First-principles data

With LAK on r²SCAN geometries, we obtain for P-4m2 Si3Ge with 6.25% of the Ge atoms replaced by P (7.5×10²⁰ cm⁻³) (non-SOC calculation, ordered alloy host at its undoped r2SCAN lattice constants, periodic neutral impurity array) (remark: the same calculation in HSE06 missed its lab check; the sampled k-points may miss some valleys) an EF − EV of 1.290 eV, an optical m* for n-type carriers of 0.464 m₀ and an unscreened Drude plasma energy of 1.50 eV.
With LAK on r²SCAN geometries, we obtain for zirconium-doped β-Ga2O3 (C2/m) at a doping level of 9.5×10²⁰ cm⁻³ (2.5% of the gallium sites) (neutral dopants periodically arranged on sites with 6-fold oxygen coordination, undoped lattice constants from r2SCAN, SOC omitted) (remark: the same calculation in HSE06 missed its lab check) an EF − EV of 4.323 eV, an increase in the optical gap ΔEg,opt of 1.081 eV, an optical m* for n-type carriers of 0.441 m₀ and an unscreened Drude plasma energy of 1.73 eV.
Calculations on cubic In2O3 (space group Ia-3) in which Si replaces 3.12% of the In atoms (9.5×10²⁰ cm⁻³) (charge-neutral periodic doping, site bonded to 6 oxygen atoms, cell fixed to the undoped r2SCAN lattice, dopant site symmetry -3, no spin-orbit interaction) with HSE06 on r²SCAN geometries (remark: this method missed its lab check; another form is close in energy, and other methods may prefer it) yield an EF − EV of 3.619 eV, an increase in the optical gap ΔEg,opt of 1.044 eV, an optical m* for n-type carriers of 0.376 m₀ and an unscreened Drude plasma energy of 1.87 eV.
Calculations on GaAs (F-43m) with Te on 3.7% of the As sites (8.1×10²⁰ cm⁻³) (periodic array of neutral dopants, at the undoped r2SCAN lattice, no spin-orbit coupling) with HSE06 on r²SCAN geometries (remark: this method missed its lab check; the sampled k-points may miss some valleys) yield an EF − EV of 2.066 eV, an increase in the optical gap ΔEg,opt of 0.794 eV, an optical m* for n-type carriers of 0.203 m₀ and an unscreened Drude plasma energy of 2.35 eV.
With LAK on r²SCAN geometries, we obtain for 3C-SiC:Sb (F-43m, 1.56% of Si sites, [Sb] = 7.6×10²⁰ cm⁻³) (neutral dopants on a regular lattice, r2SCAN cell of the dopant-free crystal, SOC off) (remark: the same calculation in HSE06 missed its lab check) an EF − EV of 2.503 eV, an optical m* for n-type carriers of 0.352 m₀ and an unscreened Drude plasma energy of 1.72 eV.
With r2SCAN, we obtain for crystalline silicon (Fd-3m) with 9.2×10²⁰ cm⁻³ of bismuth impurities occupying 1.85% of the lattice sites (neutral dopants on a regular lattice, r2SCAN cell of the dopant-free crystal, SOC off) (remark: the same calculation in HSE06 missed its lab check) an EF − EV of 0.978 eV, an optical m* for n-type carriers of 0.367 m₀ and an unscreened Drude plasma energy of 1.86 eV.
With LAK on r²SCAN geometries, we obtain for ZnO (P63mc) with H on 2.08% of the O sites (8.8×10²⁰ cm⁻³) (periodic array of neutral dopants, at the undoped r2SCAN lattice, site symmetry 3m, no spin-orbit coupling) (remark: the same calculation in HSE06 missed its lab check; another form is close in energy, and other methods may prefer it) an EF − EV of 2.505 eV, an increase in the optical gap ΔEg,opt of 1.158 eV, an optical m* for n-type carriers of 0.481 m₀ and an unscreened Drude plasma energy of 1.59 eV.
With LAK on r²SCAN geometries, we obtain for In2O3 (Ia-3) with F on 4.17% of the O sites (1.9×10²¹ cm⁻³) (periodic array of neutral dopants, at the undoped r2SCAN lattice, no spin-orbit coupling) (remark: the same calculation in HSE06 missed its lab check) an EF − EV of 3.487 eV, an increase in the optical gap ΔEg,opt of 1.597 eV, an optical m* for n-type carriers of 0.464 m₀ and an unscreened Drude plasma energy of 2.38 eV.